* PbCN2 [Pnma], electron carriers: HSE06 + spin-orbit coupling 900 K Seebeck coefficient when doped to 1e+18 carriers per cubic centimeter -630 μV/K, 900 K Seebeck coefficient when doped to 1e+19 carriers per cubic centimeter -432 μV/K, 900 K Seebeck coefficient when doped to 1e+20 carriers per cubic centimeter -239 μV/K, 900 K Seebeck coefficient when doped to 1e+21 carriers per cubic centimeter -77 μV/K
* Ba3Al2P4 [C2/c], positive charge carriers (holes): HSE06 + spin-orbit coupling 900 K Seebeck coefficient when doped to 1e+18 carriers per cubic centimeter 667 μV/K, 900 K Seebeck coefficient when doped to 1e+19 carriers per cubic centimeter 469 μV/K, 900 K Seebeck coefficient when doped to 1e+20 carriers per cubic centimeter 277 μV/K, 900 K Seebeck coefficient when doped to 1e+21 carriers per cubic centimeter 120 μV/K
* LaYZn2As2O2 [P4mm], positive charge carriers (holes): r2SCAN + spin-orbit coupling (remark: The undoped crystal's own electrons and holes change the coefficient by 10 μV/K or more up to 10¹⁸ per cm³ at 900 K, and the second set's often at heavier doping and lower temperature too. Those values hang on the gap, and on giving electrons and holes the same relaxation time. r2SCAN usually makes a gap too narrow. HSE06 gives these bands a gap of 1.48 eV) 900 K Seebeck coefficient when doped to 1e+18 carriers per cubic centimeter 663 μV/K, 900 K Seebeck coefficient when doped to 1e+19 carriers per cubic centimeter 486 μV/K, 900 K Seebeck coefficient when doped to 1e+20 carriers per cubic centimeter 293 μV/K, 900 K Seebeck coefficient when doped to 1e+21 carriers per cubic centimeter 120 μV/K
* CsNdO2 [P6_3/mmc], electron carriers: r2SCAN + spin-orbit coupling 900 K Seebeck coefficient when doped to 1e+18 carriers per cubic centimeter -664 μV/K, 900 K Seebeck coefficient when doped to 1e+19 carriers per cubic centimeter -466 μV/K, 900 K Seebeck coefficient when doped to 1e+20 carriers per cubic centimeter -271 μV/K, 900 K Seebeck coefficient when doped to 1e+21 carriers per cubic centimeter -102 μV/K